* CdHg3S2Te2 (R3m), neutral Hg(Cd) center, 32-atom supercell, elemental reference states: DFT-PBEsol E_f 0.47 eV
* PdRu3Sc4 (P4/mmm), neutral V(Ru) center (site 2 of 3), 32-atom supercell, elemental reference states: OFR2 (remark: doubtful: it includes the strain energy of another functional's geometry) E_f 0.92 eV
* Ga5N2P2Sb (Cm), neutral V(P) center (site 2 of 2), 30-atom supercell, elemental reference states: DFT-HSE06 (remark: doubtful: it includes the strain energy of another functional's geometry) E_f 2.68 eV
* Mg3Pb5S7Se (Cm), neutral V(S) center (site 5 of 7), 48-atom supercell, elemental reference states: DFT-r2SCAN E_f 3.94 eV
* γ-anhydrous calcium sulfate (P6422), neutral S(i) center, 54-atom supercell, elemental reference states: DFT-HSE06 E_f 3.18 eV
* Ag2GaInSr (Imm2), neutral Ag(In) center, 25-atom supercell, elemental reference states: DFT-HSE06 (remark: doubtful: it includes the strain energy of another functional's geometry) E_f 0.61 eV
* P2ScTi2Zr (I4mm), neutral Ti(i) center, 30-atom supercell, elemental reference states: mBEEF (remark: doubtful: it includes the strain energy of another functional's geometry) E_f 5.59 eV
* Fe3S8 (R-3), neutral V(S) center (3-fold site), S-rich case, periodic cell with 33 atoms: DFT-PBEsol E_f 2.01 eV
* Mo2Ta3W3 (P-1), neutral Mo(Ta) center (next to 8 W), 32-atom supercell, elemental reference states: PET-MAD-S 1.6 (machine-learned potential) E_f 0.14 eV
* r-boron nitride (R3m), neutral He(i) center, B-rich case, periodic cell with 50 atoms: DFT-HSE06 (remark: doubtful: it includes the strain energy of another functional's geometry) E_f 1.23 eV
* Se3TeZn4 (I-42m), neutral Se(Te) center, 32-atom supercell, elemental reference states: DFT-r2SCAN E_f -0.60 eV
* BIn3N4 (P-43m), neutral V(B) center, 64-atom supercell, elemental reference states: PET-OMAD-S (machine-learned potential) E_f 6.73 eV
* Mg2ScZn9 (C2/m), neutral B(i) center, 36-atom supercell, elemental reference states: r²SCAN+D3(BJ) E_f 2.35 eV
* As3Ba2Pd3 (Immm), neutral V(Pd) center (site 2 of 4), 32-atom supercell, elemental reference states: PET-MAD-S 1.6 (machine-learned potential) E_f 0.93 eV
* PS2Y3 (P-3m1), neutral S(P) center, 24-atom supercell, elemental reference states: MS-B86bl (remark: doubtful: it includes the strain energy of another functional's geometry) E_f -0.45 eV
* La2Ni3Zn5 (P-4m2), neutral V(Ni) center (5-fold site), 30-atom supercell, elemental reference states: DFT-r2SCAN E_f 0.74 eV